A Cd_Hf center in monoclinic HfO2 (#14) (charge -1, spin 1/2, about C1 symmetry, nucleus: Cd with 7 O at 2.15 to 2.46 Å, part of the defect, 2.46 Å from the atom with the most spin) was studied in DD-PBE0 on HSE06 geometries (remark: this charge is never the stable one; the isotropic part lacks core polarization), where its ¹¹¹Cd isotropic hyperfine coupling constant equals 140 MHz and its ¹¹¹Cd dipolar hyperfine constant A_dip (A∥ = A_iso + 2A_dip) equals -12.5 MHz.